Calculated properties

crystal, space group, system, method, remark, result
"MgZnO2(Pmc21):Cl_O 6.25%, 2.6×10²¹ cm⁻³", -, "ordered alloy, periodic array of neutral dopants, site beside 2 Mg and 2 Zn, at the undoped r2SCAN lattice, site symmetry m, no spin-orbit coupling", DFT-r2SCAN, "the same calculation in HSE06 missed its lab check; another form is close in energy, and other methods may prefer it", Fermi level above the valence band edge 4.344 eV; rise of the absorption edge 1.712 eV; optical effective mass of the electrons 0.603 m_e; unscreened plasma energy 2.46 eV
W, #229, "N atom adsorption on the (110) surface, unreconstructed, with the step along [1-11], on the vicinal (5 4 -1) surface with terraces 11.6 Å wide, one N per 8.2 Å of step, with N at the step, bonded to 2 W of the step's edge and 1 W of the terrace", RPBE on rescaled PBEsol geometries, not checked against measurements, energy relative to its best terrace site 0.05 eV
"short-circuited oxide capacitor of tetragonal PbTiO3 (001) (P4mm) on SrRuO3(001) and under SrVO3(001), both electrodes with SrO termination", -, "17 cation planes thick, ending in TiO2, cubic perovskite SrRuO3 and cubic perovskite SrVO3 strained to fit the film, abrupt single-domain model, polarized away from the top interface", r2SCAN+rVV10, "the same calculation in HSE06 missed its lab check; carriers spilled into the film in r2SCAN+rVV10, so barriers and fields reflect a pinned band edge, not the interface", electron barrier (interface that the polarization points away from) 0.98 eV; electron barrier (interface that the polarization points toward) -0.29 eV; hole barrier (interface that the polarization points away from) 0.98 eV; hole barrier (interface that the polarization points toward) 2.25 eV
AlN, -, "C dopant on a N site, charge +5, C relaxed off the site, like an interstitial beside a vacancy, no free-carrier scattering, averaged over directions", HSE06 (partly with r2SCAN force constants) + T-matrix and Boltzmann transport, the same calculation in r2SCAN missed its lab check on dopants that give free carriers; the defect's scattering is probably a little low; the force constants are rough, lattice thermal conductivity at 300 K (1e17 defects/cm³) 338 W/(m K); lattice thermal conductivity at 300 K (1e18 defects/cm³) 322 W/(m K); lattice thermal conductivity at 300 K (1e19 defects/cm³) 234 W/(m K); lattice thermal conductivity at 300 K (1e20 defects/cm³) 96.0 W/(m K)